[PBE] ClNSr2 (space group R-3m): min. optical phonon freq. at Γ (imag. as negative) = 102.3 1/cm
[PET-OMAD-S (machine-learned potential)] Bi2Pt3 (space group P-3m1): min. optical phonon freq. at Γ (imag. as negative) = 58.38 1/cm
[GFN1-xTB (tight binding)] Sn (space group P6_3/mmc): min. optical phonon freq. at Γ (imag. as negative) = 24.46 1/cm
[LDA] Cd3SeTe2 (space group P3m1): min. optical phonon freq. at Γ (imag. as negative) = 28.35 1/cm